First-principles data

| Compound | Space group | Case | Functional | Result |
|---|---|---|---|---|
| monoclinic Pt7Y16Ge8 | Pm | H at an interstitial site | r2SCAN meta-GGA | interstitial hydrogen binding energy 0.97 eV; excess volume of the cell with one added H atom over the pristine cell 0.4 Å^3; change in the cell's net magnetic moment due to a single hydrogen interstitial -0.85 μB |
| monoclinic ordered In0.5Ga0.5PO4 | C2/m | - | r2SCAN meta-GGA | net magnetic moment μ 0.00 μ_B/atom |
| hexagonal Ir3Os3ReH6 | P6_3/m | - | r2SCAN meta-GGA | cell volume per atom 9.6 Å³/atom |
| (103)-oriented tetragonal Ga6PtK surface | P4/nmm | - | r2SCAN meta-GGA | surface energy γ 0.79 J/m² |
| cubic Y3SbSe3 | I4_132 | - | r2SCAN+rVV10 | net magnetic moment μ 0.00 μ_B/atom |
| (10-11)-oriented hexagonal magnesium diboride surface | - | - | DFT (PBEsol) | surface energy γ 1.99 J/m² |
| FeNi3Si4 | R3 | - | r2SCAN meta-GGA | theoretical density 6.55 g/cm3; energy relative to the most stable decomposition products 37 meV atom⁻¹; crystal binding energy relative to isolated atoms 5.06 eV atom⁻¹; electronic density of states at the Fermi level N(EF) 0.29 per eV per atom |
| cubic magnesium monoxide | Fm-3m | - | NEVPT2 | E(³T_2) of Ni²⁺ 1.14 eV; Ni²⁺ ³A_2 → ³T_1(F) transition energy 1.95 eV; energy of the ³T_1(³P) absorption band of Ni²⁺ 3.49 eV |